First-principles data

PBEsol predicts that Au1 O2 Y1 in R-3m (remark: doubtful: two programs disagree under PBEsol) has a real part of the complex refractive index at 193 nm of 2.133.
PBEsol predicts that I1 Li1 O3 in Pmn21 has a real part of the complex refractive index at 193 nm of 1.770, an imaginary part of the refractive index at 193 nm of 1.269 and an orientationally averaged refractive index in the long-wavelength limit of 1.942. Measurements on I1 Li1 O3 (P63) find a refractive index of 1.86 (single crystal).
PBEsol predicts that Ca1 F4 Hg1 in P4/mmm has a real part of the complex refractive index at 193 nm of 1.810, an orientationally averaged refractive index in the long-wavelength limit of 1.710 and a refractive index difference ne − no of -0.019.
PBEsol gives B2 RhAl in Pm-3m (remark: doubtful: two programs disagree under PBEsol) a real part of the complex refractive index at 193 nm of 2.222.